derived from a calculation of effective masses (r2SCAN on HSE06+D3's structure, without spin-orbit coupling) run on HfPI (space group Pmmn) finished: average in-plane hole effective mass (r2SCAN) = 0.17 m_0